Relaxed structures from a DFT study of these cases:
- a 2-atom Fe cluster on Rh(111)
- a single Fe adatom on Rh(111)
- a 3-atom Fe cluster on Rh(111)
- a 4-atom Fe cluster on Rh(111)
- a 5-atom Fe cluster on Rh(111)
- a 6-atom Fe cluster on Rh(111)

They can include metastable forms and reference structures, such as a clean host or a free molecule. Learned potentials proposed many of the starting structures, and made any amorphous part.

A slab (Fe6Rh64, net moment 21.2 μB), relaxed in PBEsol with the first 32 atoms held:
70
Lattice="10.692 0 0 5.346 9.2596 0 0 0 25.047" pbc="T T F"
Rh 1.336 0.772 1.996
Rh 4.01 0.772 1.996
Rh 6.682 0.772 1.996
Rh 9.356 0.772 1.996
Rh 2.673 3.087 1.996
Rh 5.346 3.087 1.996
Rh 8.019 3.087 1.996
Rh 10.692 3.087 1.996
Rh 4.01 5.401 1.996
Rh 6.682 5.401 1.996
Rh 9.356 5.401 1.996
Rh 12.028 5.401 1.996
Rh 5.346 7.716 1.996
Rh 8.019 7.716 1.996
Rh 10.692 7.716 1.996
Rh 13.365 7.716 1.996
Rh 2.673 1.543 4.178
Rh 5.346 1.543 4.178
Rh 8.019 1.543 4.178
Rh 10.692 1.543 4.178
Rh 4.01 3.858 4.178
Rh 6.682 3.858 4.178
Rh 9.356 3.858 4.178
Rh 12.028 3.858 4.178
Rh 5.346 6.173 4.178
Rh 8.019 6.173 4.178
Rh 10.692 6.173 4.178
Rh 13.365 6.173 4.178
Rh 6.682 8.488 4.178
Rh 9.356 8.488 4.178
Rh 12.028 8.488 4.178
Rh 14.702 8.488 4.178
Rh 2.673 0 6.339
Rh 5.347 0.001 6.339
Rh 1.345 2.312 6.333
Rh 4.01 2.315 6.339
Rh 6.675 2.312 6.333
Rh 9.356 2.315 6.331
Rh 2.674 4.63 6.313
Rh 5.346 4.63 6.313
Rh 8.018 4.639 6.333
Rh 10.694 4.639 6.333
Rh 4.01 6.945 6.313
Rh 6.683 6.945 6.34
Rh 9.356 6.944 6.339
Rh 12.029 6.945 6.339
Rh 5.354 9.254 6.333
Rh 13.358 9.254 6.333
Rh 4.01 5.401 8.443
Rh 4.01 0.738 8.534
Rh 1.332 0.775 8.494
Rh 6.688 0.775 8.495
Rh 9.356 0.792 8.479
Rh 2.618 3.077 8.537
Rh 5.403 3.077 8.537
Rh 8.037 3.077 8.479
Rh 10.675 3.077 8.479
Rh 6.72 5.359 8.537
Rh 9.356 5.396 8.494
Rh 11.993 5.358 8.537
Rh 8.05 7.735 8.534
Rh 10.663 7.734 8.534
Rh 5.327 7.77 8.538
Rh 13.385 7.77 8.538
Fe 4.01 2.429 10.367
Fe 6.589 6.89 10.367
Fe 12.124 6.889 10.367
Fe 2.787 4.696 10.48
Fe 5.232 4.698 10.481
Fe 4.011 6.81 10.481

A slab (Fe6Rh64, net moment 20.4 μB), relaxed in PBEsol with the first 32 atoms held:
70
Lattice="10.692 0 0 5.346 9.2596 0 0 0 25.047" pbc="T T F"
Rh 1.336 0.772 1.996
Rh 4.01 0.772 1.996
Rh 6.682 0.772 1.996
Rh 9.356 0.772 1.996
Rh 2.673 3.087 1.996
Rh 5.346 3.087 1.996
Rh 8.019 3.087 1.996
Rh 10.692 3.087 1.996
Rh 4.01 5.401 1.996
Rh 6.682 5.401 1.996
Rh 9.356 5.401 1.996
Rh 12.028 5.401 1.996
Rh 5.346 7.716 1.996
Rh 8.019 7.716 1.996
Rh 10.692 7.716 1.996
Rh 13.365 7.716 1.996
Rh 2.673 1.543 4.178
Rh 5.346 1.543 4.178
Rh 8.019 1.543 4.178
Rh 10.692 1.543 4.178
Rh 4.01 3.858 4.178
Rh 6.682 3.858 4.178
Rh 9.356 3.858 4.178
Rh 12.028 3.858 4.178
Rh 5.346 6.173 4.178
Rh 8.019 6.173 4.178
Rh 10.692 6.173 4.178
Rh 13.365 6.173 4.178
Rh 6.682 8.488 4.178
Rh 9.356 8.488 4.178
Rh 12.028 8.488 4.178
Rh 14.702 8.488 4.178
Rh 2.675 0.002 6.331
Rh 5.351 0.002 6.339
Rh 8.007 0.007 6.323
Rh 4.009 2.315 6.328
Rh 6.682 2.31 6.338
Rh 9.35 2.321 6.326
Rh 12.018 2.317 6.341
Rh 5.344 4.628 6.331
Rh 8.023 4.625 6.342
Rh 10.689 4.631 6.342
Rh 13.357 4.637 6.341
Rh 4.013 6.938 6.314
Rh 6.692 6.938 6.325
Rh 9.36 6.943 6.34
Rh 12.021 6.944 6.324
Rh 5.354 9.258 6.313
Rh 9.401 0.737 8.46
Rh 1.34 0.77 8.49
Rh 3.944 0.804 8.504
Rh 2.644 3.101 8.484
Rh 5.284 3.125 8.502
Rh 10.68 3.092 8.541
Rh 4.01 5.398 8.493
Rh 6.674 5.409 8.487
Rh 9.345 5.404 8.491
Rh 12.016 5.402 8.543
Rh 5.367 7.705 8.511
Rh 8.007 7.718 8.488
Rh 10.647 7.697 8.549
Rh 13.414 7.698 8.46
Rh 6.707 0.755 8.553
Rh 8.006 3.128 8.558
Fe 5.204 0.093 10.414
Fe 6.489 2.354 10.423
Fe 12.177 7.352 10.445
Fe 14.632 8.508 10.429
Fe 9.013 1.933 10.456
Fe 7.403 0.31 11.218

A slab (Fe6Rh64, net moment 20.4 μB), relaxed in PBEsol with the first 32 atoms held:
70
Lattice="10.692 0 0 5.346 9.2596 0 0 0 25.047" pbc="T T F"
Rh 1.336 0.772 1.996
Rh 4.01 0.772 1.996
Rh 6.682 0.772 1.996
Rh 9.356 0.772 1.996
Rh 2.673 3.087 1.996
Rh 5.346 3.087 1.996
Rh 8.019 3.087 1.996
Rh 10.692 3.087 1.996
Rh 4.01 5.401 1.996
Rh 6.682 5.401 1.996
Rh 9.356 5.401 1.996
Rh 12.028 5.401 1.996
Rh 5.346 7.716 1.996
Rh 8.019 7.716 1.996
Rh 10.692 7.716 1.996
Rh 13.365 7.716 1.996
Rh 2.673 1.543 4.178
Rh 5.346 1.543 4.178
Rh 8.019 1.543 4.178
Rh 10.692 1.543 4.178
Rh 4.01 3.858 4.178
Rh 6.682 3.858 4.178
Rh 9.356 3.858 4.178
Rh 12.028 3.858 4.178
Rh 5.346 6.173 4.178
Rh 8.019 6.173 4.178
Rh 10.692 6.173 4.178
Rh 13.365 6.173 4.178
Rh 6.682 8.488 4.178
Rh 9.356 8.488 4.178
Rh 12.028 8.488 4.178
Rh 14.702 8.488 4.178
Rh 1.34 2.322 6.311
Rh 4.006 2.304 6.339
Rh 6.686 2.304 6.339
Rh 9.352 2.322 6.311
Rh 2.677 4.63 6.329
Rh 5.346 4.63 6.327
Rh 8.015 4.63 6.329
Rh 10.692 4.642 6.324
Rh 4.013 6.947 6.337
Rh 6.679 6.947 6.337
Rh 9.353 6.951 6.34
Rh 12.031 6.951 6.341
Rh 5.346 9.244 6.321
Rh 8.023 9.253 6.324
Rh 10.692 9.256 6.341
Rh 13.361 9.253 6.324
Rh 1.326 0.827 8.457
Rh 4.011 0.76 8.544
Rh 6.681 0.76 8.543
Rh 9.365 0.827 8.457
Rh 2.674 3.09 8.491
Rh 5.346 3.053 8.483
Rh 8.018 3.09 8.491
Rh 10.692 3.111 8.508
Rh 4.006 5.328 8.501
Rh 6.686 5.328 8.501
Rh 9.359 5.391 8.487
Rh 12.026 5.391 8.487
Rh 10.692 7.707 8.49
Rh 5.347 7.745 8.553
Rh 8.054 7.687 8.554
Rh 13.331 7.687 8.555
Fe 10.693 1.471 10.43
Fe 4.04 6.768 10.415
Fe 6.658 6.769 10.415
Fe 7.562 9.183 10.447
Fe 13.831 9.18 10.449
Fe 5.348 8.567 11.208

A slab (Fe6Rh64, net moment 22.6 μB), relaxed in r2SCAN+rVV10 with the first 32 atoms held:
70
Lattice="10.7147 0 0 5.3573 9.2792 0 0 0 25.1" pbc="T T F"
Rh 1.339 0.774 2
Rh 4.019 0.774 2
Rh 6.696 0.774 2
Rh 9.376 0.774 2
Rh 2.679 3.093 2
Rh 5.357 3.093 2
Rh 8.036 3.093 2
Rh 10.715 3.093 2
Rh 4.019 5.412 2
Rh 6.696 5.412 2
Rh 9.376 5.412 2
Rh 12.054 5.412 2
Rh 5.357 7.732 2
Rh 8.036 7.732 2
Rh 10.715 7.732 2
Rh 13.393 7.732 2
Rh 2.679 1.546 4.187
Rh 5.357 1.546 4.187
Rh 8.036 1.546 4.187
Rh 10.715 1.546 4.187
Rh 4.019 3.866 4.187
Rh 6.696 3.866 4.187
Rh 9.376 3.866 4.187
Rh 12.054 3.866 4.187
Rh 5.357 6.186 4.187
Rh 8.036 6.186 4.187
Rh 10.715 6.186 4.187
Rh 13.393 6.186 4.187
Rh 6.696 8.506 4.187
Rh 9.376 8.506 4.187
Rh 12.054 8.506 4.187
Rh 14.733 8.506 4.187
Rh 2.671 0.004 6.336
Rh 5.365 0.004 6.336
Rh 4.018 2.325 6.347
Rh 2.681 4.641 6.333
Rh 5.355 4.641 6.333
Rh 4.018 6.956 6.333
Rh 6.692 6.956 6.348
Rh 9.375 6.95 6.336
Rh 12.059 6.956 6.348
Rh 1.347 2.319 6.353
Rh 6.689 2.319 6.353
Rh 9.375 2.32 6.358
Rh 8.033 4.646 6.353
Rh 10.718 4.647 6.353
Rh 5.362 9.273 6.353
Rh 13.389 9.272 6.353
Rh 4.018 0.726 8.533
Rh 1.337 0.775 8.522
Rh 6.699 0.774 8.522
Rh 9.375 0.793 8.514
Rh 8.053 3.083 8.514
Rh 10.697 3.083 8.514
Rh 4.018 5.413 8.524
Rh 9.375 5.41 8.522
Rh 8.076 7.756 8.533
Rh 10.674 7.756 8.533
Rh 2.629 3.07 8.591
Rh 5.407 3.07 8.59
Rh 6.741 5.381 8.59
Rh 12.01 5.381 8.591
Rh 5.352 7.787 8.59
Rh 13.399 7.787 8.59
Fe 4.018 2.28 10.403
Fe 6.729 6.978 10.403
Fe 12.022 6.978 10.403
Fe 2.75 4.68 10.525
Fe 5.287 4.68 10.524
Fe 4.018 6.877 10.525

A slab (Fe6Rh64, net moment 23.6 μB), relaxed in RPBE with the first 32 atoms held:
70
Lattice="10.9002 0 0 5.4501 9.4399 0 0 0 25.5347" pbc="T T F"
Rh 1.362 0.787 2.035
Rh 4.088 0.787 2.035
Rh 6.812 0.787 2.035
Rh 9.538 0.787 2.035
Rh 2.725 3.147 2.035
Rh 5.45 3.147 2.035
Rh 8.175 3.147 2.035
Rh 10.9 3.147 2.035
Rh 4.088 5.506 2.035
Rh 6.812 5.506 2.035
Rh 9.538 5.506 2.035
Rh 12.262 5.506 2.035
Rh 5.45 7.866 2.035
Rh 8.175 7.866 2.035
Rh 10.9 7.866 2.035
Rh 13.625 7.866 2.035
Rh 2.725 1.573 4.259
Rh 5.45 1.573 4.259
Rh 8.175 1.573 4.259
Rh 10.9 1.573 4.259
Rh 4.088 3.933 4.259
Rh 6.812 3.933 4.259
Rh 9.538 3.933 4.259
Rh 12.262 3.933 4.259
Rh 5.45 6.293 4.259
Rh 8.175 6.293 4.259
Rh 10.9 6.293 4.259
Rh 13.625 6.293 4.259
Rh 6.812 8.653 4.259
Rh 9.538 8.653 4.259
Rh 12.262 8.653 4.259
Rh 14.988 8.653 4.259
Rh 2.722 0.001 6.449
Rh 5.453 0.001 6.449
Rh 2.728 4.721 6.435
Rh 5.447 4.722 6.435
Rh 4.088 7.076 6.435
Rh 9.538 7.077 6.449
Rh 1.373 2.359 6.453
Rh 4.088 2.362 6.455
Rh 6.802 2.359 6.454
Rh 9.538 2.36 6.451
Rh 8.171 4.73 6.454
Rh 10.905 4.73 6.454
Rh 6.81 7.078 6.455
Rh 12.265 7.078 6.455
Rh 5.456 9.431 6.454
Rh 13.619 9.431 6.454
Rh 9.538 0.807 8.639
Rh 8.193 3.136 8.639
Rh 10.882 3.136 8.639
Rh 4.087 5.506 8.632
Rh 4.088 0.742 8.688
Rh 1.359 0.789 8.653
Rh 6.817 0.789 8.653
Rh 2.668 3.132 8.718
Rh 5.507 3.132 8.718
Rh 6.854 5.465 8.718
Rh 9.538 5.502 8.653
Rh 12.222 5.465 8.718
Rh 5.434 7.923 8.718
Rh 8.213 7.889 8.689
Rh 10.862 7.889 8.689
Rh 13.641 7.923 8.718
Fe 4.087 2.398 10.564
Fe 6.779 7.059 10.564
Fe 12.299 7.058 10.565
Fe 2.827 4.777 10.701
Fe 5.348 4.779 10.7
Fe 4.089 6.96 10.702

A slab (Fe6Rh64, net moment 21.4 μB), relaxed in r2SCAN+rVV10 with the first 32 atoms held:
70
Lattice="10.7147 0 0 5.3573 9.2792 0 0 0 25.1" pbc="T T F"
Rh 1.339 0.774 2
Rh 4.019 0.774 2
Rh 6.696 0.774 2
Rh 9.376 0.774 2
Rh 2.679 3.093 2
Rh 5.357 3.093 2
Rh 8.036 3.093 2
Rh 10.715 3.093 2
Rh 4.019 5.412 2
Rh 6.696 5.412 2
Rh 9.376 5.412 2
Rh 12.054 5.412 2
Rh 5.357 7.732 2
Rh 8.036 7.732 2
Rh 10.715 7.732 2
Rh 13.393 7.732 2
Rh 2.679 1.546 4.187
Rh 5.357 1.546 4.187
Rh 8.036 1.546 4.187
Rh 10.715 1.546 4.187
Rh 4.019 3.866 4.187
Rh 6.696 3.866 4.187
Rh 9.376 3.866 4.187
Rh 12.054 3.866 4.187
Rh 5.357 6.186 4.187
Rh 8.036 6.186 4.187
Rh 10.715 6.186 4.187
Rh 13.393 6.186 4.187
Rh 6.696 8.506 4.187
Rh 9.376 8.506 4.187
Rh 12.054 8.506 4.187
Rh 14.733 8.506 4.187
Rh 9.374 2.326 6.326
Rh 12.055 2.326 6.326
Rh 5.357 4.644 6.326
Rh 8.037 4.642 6.341
Rh 13.392 4.642 6.34
Rh 10.715 4.658 6.332
Rh 5.357 9.261 6.338
Rh 8.039 9.27 6.338
Rh 13.39 9.27 6.338
Rh 4.012 2.31 6.354
Rh 6.703 2.31 6.354
Rh 4.024 6.965 6.358
Rh 6.691 6.965 6.358
Rh 9.373 6.969 6.36
Rh 12.056 6.969 6.36
Rh 10.715 9.272 6.351
Rh 1.329 0.835 8.494
Rh 9.386 0.835 8.494
Rh 2.679 3.098 8.519
Rh 5.357 3.061 8.512
Rh 8.035 3.098 8.519
Rh 10.715 3.132 8.533
Rh 4.015 5.332 8.517
Rh 6.7 5.331 8.517
Rh 9.38 5.402 8.513
Rh 12.049 5.402 8.513
Rh 10.715 7.727 8.522
Rh 4.031 0.771 8.572
Rh 6.684 0.771 8.572
Rh 8.074 7.698 8.601
Rh 13.356 7.698 8.6
Rh 5.357 7.753 8.653
Fe 10.714 1.478 10.464
Fe 4.021 6.705 10.476
Fe 6.694 6.705 10.477
Fe 7.624 9.226 10.474
Fe 13.802 9.227 10.473
Fe 5.356 8.565 11.347

A slab (Fe6Rh64, net moment 21.9 μB), relaxed in RPBE with the first 32 atoms held:
70
Lattice="10.9002 0 0 5.4501 9.4399 0 0 0 25.5347" pbc="T T F"
Rh 1.362 0.787 2.035
Rh 4.088 0.787 2.035
Rh 6.812 0.787 2.035
Rh 9.538 0.787 2.035
Rh 2.725 3.147 2.035
Rh 5.45 3.147 2.035
Rh 8.175 3.147 2.035
Rh 10.9 3.147 2.035
Rh 4.088 5.506 2.035
Rh 6.812 5.506 2.035
Rh 9.538 5.506 2.035
Rh 12.262 5.506 2.035
Rh 5.45 7.866 2.035
Rh 8.175 7.866 2.035
Rh 10.9 7.866 2.035
Rh 13.625 7.866 2.035
Rh 2.725 1.573 4.259
Rh 5.45 1.573 4.259
Rh 8.175 1.573 4.259
Rh 10.9 1.573 4.259
Rh 4.088 3.933 4.259
Rh 6.812 3.933 4.259
Rh 9.538 3.933 4.259
Rh 12.262 3.933 4.259
Rh 5.45 6.293 4.259
Rh 8.175 6.293 4.259
Rh 10.9 6.293 4.259
Rh 13.625 6.293 4.259
Rh 6.812 8.653 4.259
Rh 9.538 8.653 4.259
Rh 12.262 8.653 4.259
Rh 14.988 8.653 4.259
Rh 9.536 2.366 6.43
Rh 12.265 2.366 6.43
Rh 2.728 4.722 6.445
Rh 5.45 4.721 6.438
Rh 8.172 4.722 6.445
Rh 10.9 4.733 6.441
Rh 5.45 9.423 6.444
Rh 8.177 9.432 6.443
Rh 13.624 9.432 6.443
Rh 4.083 2.349 6.455
Rh 6.817 2.349 6.455
Rh 4.094 7.085 6.459
Rh 6.807 7.085 6.459
Rh 9.533 7.088 6.46
Rh 12.267 7.088 6.46
Rh 10.9 9.435 6.456
Rh 1.357 0.849 8.629
Rh 9.543 0.849 8.629
Rh 5.45 3.112 8.642
Rh 2.728 3.152 8.647
Rh 8.173 3.152 8.647
Rh 9.541 5.494 8.646
Rh 12.259 5.494 8.646
Rh 10.9 7.858 8.649
Rh 4.093 0.776 8.703
Rh 6.807 0.776 8.703
Rh 10.9 3.174 8.676
Rh 4.084 5.428 8.661
Rh 6.816 5.428 8.661
Rh 8.212 7.832 8.735
Rh 13.588 7.832 8.735
Rh 5.45 7.895 8.759
Fe 10.9 1.464 10.644
Fe 4.112 6.86 10.639
Fe 6.788 6.86 10.639
Fe 7.697 9.348 10.661
Fe 14.104 9.348 10.661
Fe 5.45 8.699 11.547
